Computed values

crystal & symmetry & system & theory & remark & work function [eV] \\
\hline
LaRh2Si2N & I4/mmm & (100) surface, 6.0 Å film & HSE12s & - & 3.85 \\
MgZrZn2 & P4/mmm & (110) surface, 4.4 Å film & r²SCAN & - & 3.47 \\
Co4WTa(10-10) & P-3m1 & 4.0 Å thick layer & PBEsol+SOC & - & 4.36 \\
LaY2In & I-4m2 & (100) surface, 7.1 Å film & HSE & - & 3.05 \\
VTa8(100) & I4/mmm & 9.7 Å thick layer & HSE & - & 3.77 \\
In2Sb2S3Te3 & Pm & two-dimensional crystal, 1L & rev-vdW-DF2 & doubtful & 5.37 \\
ordered PdIn0.5Al0.5(110) & P4/mmm & 4.3 Å thick layer & HSE & doubtful & 4.50 \\
Zn2CuY3(101) & P4/mmm & 13.2 Å thick layer & SG4 & - & 3.41 \\
CuAu2Ca2(100) & Immm & 6.3 Å thick layer & GGA-PBEsol & - & 3.46 \\
Mo3Ta(100) & C2/m & 4.7 Å thick layer & HSE & - & 3.78 \\
Cu2Au3Pd3(100) & Immm & 7.8 Å thick layer & HSE & - & 5.07 \\
L12 TiCo3 & Pm-3m & (311) surface, 4.3 Å film & GGA-PBEsol & doubtful & 4.42 \\
Zr2AuGe2 & P4/mbm & (100) surface, 10.2 Å film & HSE & - & 3.61 \\
Au4La(001) & I4/mmm & 4.8 Å thick layer & HISS & doubtful & 4.03 \\
TiWHf2O8(100) & Imm2 & 10.0 Å thick layer & BLYP & - & 4.25 \\
TaRh2Al & - & (110) film, about 10 Å thick, with Ga for the outermost Al & HSE & - & 4.56 \\
Pd3Se2 & Cmcm & (100) surface, 5.4 Å film & LDA & - & 5.17 \\
AlRh2Nb(110) & P4/mmm & 8.1 Å thick layer & HSE & - & 4.55 \\
TiMnIrZn & F-43m & (110) surface, 8.5 Å film & LDA & - & 4.76 \\
Au9Mg2(001) & C2/m & 12.4 Å thick layer & WC & - & 4.71 \\
Ga2NiBa(11-20) & R-3m & 4.1 Å thick layer & r²SCAN+SOC & - & 3.05 \\
WVGe4(110) & C2/m & 9.1 Å thick layer & GGA-PBEsol & - & 4.86 \\
Fe2Ge(10-10) & P-62m & 11.4 Å thick layer & GGA-PBEsol & - & 4.76 \\
Al4Ni3Ru2Ti & - & (110)-oriented slab, ca. 8 Å thick & HSE12s & - & 4.64 \\